According to the study of a defect (r²SCAN+rVV10, against HSE06's band edges), H in an interstitial position in MgBeC (magnesium beryllium carbide) (P4/nmm) has an E_form (mid-gap Fermi level, growth conditions favoring the defect) of 2.01 eV.
According to the study of a defect (r²SCAN+rVV10, against HSE06's band edges), Si substituting for Ga in gallium(III) telluride (Ga₂Te₃) (I4̄) has an E_form (mid-gap Fermi level, growth conditions favoring the defect) of -0.24 eV.